Q: What does RPBE give for O diffusion along the Σ13 (510)[001] symmetric tilt grain boundary in bcc Mo (remark: the same calculation in r2SCAN missed its lab check; the saddle lies below the minimum in this method, so it's no true barrier)?
A: The activation energy in the easiest direction minus the bulk's is 0.68 eV and the activation energy in the easiest direction minus the bulk's, plus the segregation energy is -1.84 eV.